AgPtMo₆ (Pm3̄); SCAN+rVV10; DOS near EF (about ±0.2 eV): 0.805 states/eV per atom